Computed values

compound & space group & case & functional & remark & result & measured \\
\hline
β-NaBH$_{4}$ & #137 & - & DD-r2SCANH & - & calculated largest spacing between adjacent energy levels near the Fermi level 9.573 eV; calculated HOMO-LUMO gap 9.573 eV & - \\
YCuF$_{6}$ & #148 & Ag atom occupying a Cu lattice site, 1/4 substitution & HSE06 & - & calculated largest spacing between adjacent energy levels near the Fermi level 5.202 eV; calculated HOMO-LUMO gap 2.890 eV; total spin moment per cell 8 μB; largest atomic spin magnetic moment 1.263 μB & - \\
CaCu3Sn4O12 & Im-3 & - & DD-r2SCANH & - & calculated largest spacing between adjacent energy levels near the Fermi level 3.702 eV; calculated HOMO-LUMO gap 3.702 eV; largest atomic spin magnetic moment 0.725 μB & - \\
InGaF$_{6}$ & #148 & Si atom occupying an In lattice site, 1/4 substitution & HSE06 & - & calculated largest spacing between adjacent energy levels near the Fermi level 6.385 eV; calculated HOMO-LUMO gap 0.000 eV & - \\
Ge$_{15}$SbS$_{2}$Se$_{12}$Te$_{2}$ & #8 & - & r2SCAN+rVV10 & - & calculated largest spacing between adjacent energy levels near the Fermi level 0.684 eV; calculated HOMO-LUMO gap 0.000 eV & - \\
MgHg$_{2}$STe$_{2}$ & #8 & neutral Hg on the Mg site, 36-atom host supercell & HSE06 & - & calculated largest spacing between adjacent energy levels near the Fermi level 0.704 eV; calculated HOMO-LUMO gap 0.704 eV & - \\
Mg$_{5}$S$_{4}$Se & #139 & Ca atom occupying a Mg lattice site (next to 2 S and 4 Se), 1/25 substitution & HSE06 & - & calculated largest spacing between adjacent energy levels near the Fermi level 3.596 eV; calculated HOMO-LUMO gap 3.596 eV & - \\
CdI2-type NiO$_{2}$ & - & - & DD-r2SCANH & - & calculated largest spacing between adjacent energy levels near the Fermi level 2.256 eV; calculated HOMO-LUMO gap 2.256 eV & - \\
ZnSnPAs & #24 & Pb atom occupying a Sn lattice site, x_Pb = 25% & DD-r2SCANH & - & calculated largest spacing between adjacent energy levels near the Fermi level 0.756 eV; calculated HOMO-LUMO gap 0.756 eV & - \\
Rb$_{2}$AsP$_{2}$ & #69 & - & HSE06 & - & calculated largest spacing between adjacent energy levels near the Fermi level 1.245 eV; calculated HOMO-LUMO gap 1.245 eV & - \\
Sr$_{2}$GaTaO$_{6}$ & #225 & neutral Sr-site vacancy, 40-atom host supercell & MS-PBEl & - & calculated largest spacing between adjacent energy levels near the Fermi level 4.371 eV; calculated HOMO-LUMO gap 0.000 eV & - \\
Ca2CdI6 & P-31m & neutral Ca vacancy, 27-atom cell & HSE06+D3(BJ) & - & calculated largest spacing between adjacent energy levels near the Fermi level 1.956 eV; calculated HOMO-LUMO gap 1.073 eV; total spin moment per cell 2 μB; largest atomic spin magnetic moment 0.398 μB & - \\
Pb$_{7}$Se$_{4}$Te$_{3}$ & #8 & I atom occupying a Se lattice site (site 4 of 4), 1/12 substitution & LDA & - & calculated largest spacing between adjacent energy levels near the Fermi level 0.390 eV; calculated HOMO-LUMO gap 0.000 eV & - \\
MoO3 & Pnna & - & PBEsol & - & calculated largest spacing between adjacent energy levels near the Fermi level 1.599 eV; calculated HOMO-LUMO gap 1.599 eV & MoO3 (Pnma): optical gap = 3.05 eV (direct edge, optical spectra) \\
21R-SiC & R3m & Pd substituting for Si (site 7 of 7), 4.76% Pd & HSE06 & doubtful: this method may have relaxed the cell to another structure than the given one & calculated largest spacing between adjacent energy levels near the Fermi level 0.636 eV; calculated HOMO-LUMO gap 0.636 eV & undoped SiC (21R, R3m): band gap = 2.86 eV (exciton energy gap, at 4.2 or 6 K) \\
Zr$_{3}$TiO$_{8}$ & #121 & neutral Zr-site vacancy (8-fold site), 24-atom host supercell & PBE0 & - & calculated largest spacing between adjacent energy levels near the Fermi level 2.234 eV; calculated HOMO-LUMO gap 1.327 eV; total spin moment per cell 4 μB; largest atomic spin magnetic moment 0.688 μB & - \\